Calculated properties

[r2SCAN] Sr2SnO2S2 (C2/m): splitting of the top two valence bands = 0.42 eV
[r2SCAN] rutile-type ZrO2: splitting of the top two valence bands = 0.53 eV
[r2SCAN] Ca2Al2O5 (Fmmm): splitting of the top two valence bands = 0.58 eV
[r2SCAN+rVV10] TlYSe2 (R-3m): splitting of the top two valence bands = 1.03 eV
[r2SCAN+rVV10] Rb3Bi3SnS8 (R-3m): splitting of the top two valence bands = 0.00 eV
[r2SCAN+rVV10] C9H10BrNO4S (P-1): splitting of the top two valence bands = 0.25 eV
[r2SCAN] MgSn(CO3)2 (R-3): splitting of the top two valence bands = 1.10 eV
[r2SCAN+rVV10] SmHoNCl3 (C2/m): splitting of the top two valence bands = 0.54 eV
[r2SCAN] Ca3Ga3N5 (P-1): splitting of the top two valence bands = 0.15 eV
[r2SCAN] LiIrAg2H6 (P-3m1): splitting of the top two valence bands = 0.00 eV
[r2SCAN+rVV10] Cs2Mg3S4 (Ibam): splitting of the top two valence bands = 0.02 eV
[r2SCAN] Sr3GeO5 (P4/ncc): splitting of the top two valence bands = 0.00 eV
[r2SCAN] SrScO(AsO4) (C2/c): splitting of the top two valence bands = 0.14 eV
[r2SCAN] TaPtGa (F-43m): splitting of the top two valence bands = 0.00 eV
[r2SCAN] RbCeO(AsO4) (C2/c): splitting of the top two valence bands = 0.28 eV
[r2SCAN+rVV10] Y4Te2SeS4 (C2/m): splitting of the top two valence bands = 0.23 eV